HSE06+D3 predicts that cubic tin tetraiodide (space group No. 205) has a formation energy per atom of -0.40 eV/atom. When it is measured, the formation enthalpy is -215.3 kJ/mol, or -0.4463 eV/atom (298.15 K).
r2SCAN+rVV10 predicts that tetragonal CsGe2Ta8Te8 (space group No. 89) has a formation energy per atom of -0.51 eV/atom.
r2SCAN+rVV10 predicts that cubic Os2WAl (space group No. 225) (spin polarisation off) has a formation energy per atom of -0.17 eV/atom.
r2SCAN+rVV10 predicts that V7Te10 (space group C2/m) has a formation energy per atom of -0.56 eV/atom.
r2SCAN+rVV10 predicts that rhombohedral MgBe12C5N2 (space group No. 166) has a formation energy per atom of -0.53 eV/atom.
r2SCAN meta-GGA gives monoclinic ScTi8O6 (space group No. 13) a formation energy per atom of -2.37 eV/atom.
r2SCAN meta-GGA predicts that rhombohedral Ni4Zn2AlGe (space group No. 166) has a formation energy per atom of -0.34 eV/atom.
r2SCAN meta-GGA predicts that tetragonal NaTa12Nb4W5TeSe (space group No. 99) has a formation energy per atom of -0.17 eV/atom.
HSE06 hybrid DFT predicts that tetragonal SrNiSi4O10 (space group No. 130) has a formation energy per atom of -2.78 eV/atom.
r2SCAN+rVV10 predicts that rhombohedral InGaS3 (space group No. 160) has a formation energy per atom of -0.78 eV/atom.
r2SCAN meta-GGA gives BeZnGe2As4 (space group I-4) a formation energy per atom of -0.23 eV/atom.
r2SCAN+rVV10 predicts that AlOF (space group Pnma) has a formation energy per atom of -3.54 eV/atom.
r2SCAN meta-GGA gives MoIr (space group Pmma) a formation energy per atom of -0.33 eV/atom.
r2SCAN meta-GGA gives monoclinic Mg5TeSe3S (space group No. 4) a formation energy per atom of -1.42 eV/atom.
r2SCAN meta-GGA predicts that FeCo2Ni (space group P4/mmm) has a formation energy per atom of -0.06 eV/atom.
r2SCAN meta-GGA predicts that monoclinic Nb3VWReB4 (space group No. 6) has a formation energy per atom of -0.68 eV/atom.
r2SCAN meta-GGA predicts that rhombohedral ScHfRe3Al (space group No. 160) has a formation energy per atom of -0.47 eV/atom.
r2SCAN meta-GGA predicts that monoclinic Cu2Ta4O11 (space group No. 15) has a formation energy per atom of -2.60 eV/atom.
r2SCAN meta-GGA gives rhombohedral LaAgO2 (space group No. 166) a formation energy per atom of -2.37 eV/atom.
r2SCAN meta-GGA gives monoclinic HfMoO5 (space group No. 15) a formation energy per atom of -2.75 eV/atom.
r2SCAN+rVV10 gives trigonal CsY12Bi9Te6 (space group No. 162) a formation energy per atom of -1.26 eV/atom.
r2SCAN+U gives orthorhombic CsCuMo3O10 (space group No. 33) a formation energy per atom of -1.83 eV/atom.
r2SCAN meta-GGA gives triclinic NbMo6S8 (space group No. 2) a formation energy per atom of -0.81 eV/atom.
r2SCAN meta-GGA gives orthorhombic Y2SiPoO4 (space group No. 57) a formation energy per atom of -3.06 eV/atom.
r2SCAN meta-GGA gives cubic BiSc3O6 (space group No. 206) a formation energy per atom of -3.13 eV/atom.
HSE06+D3 predicts that orthorhombic ScAlTe3 (space group No. 36) has a formation energy per atom of -0.96 eV/atom.
r2SCAN meta-GGA predicts that trigonal Sr2ThAs2Se (space group No. 164) has a formation energy per atom of -1.87 eV/atom.
r2SCAN meta-GGA gives orthorhombic Zn5O4F2 (space group No. 31) a formation energy per atom of -1.88 eV/atom.
r2SCAN meta-GGA predicts that tetragonal Tc2Ga3Si (space group No. 99) has a formation energy per atom of -0.29 eV/atom.
r2SCAN meta-GGA gives orthorhombic ScZrRu4Al4 (space group No. 65) a formation energy per atom of -0.76 eV/atom.
r2SCAN meta-GGA predicts that monoclinic ScCo7Ga16 (space group No. 12) has a formation energy per atom of -0.18 eV/atom.
r2SCAN meta-GGA gives geikielite (MgTiO3) (space group R-3) a formation energy per atom of -3.24 eV/atom. Experiment gives MgTiO3 (R-3) a formation enthalpy of -1572.6 kJ/mol (298.15 K, solution calorimetry).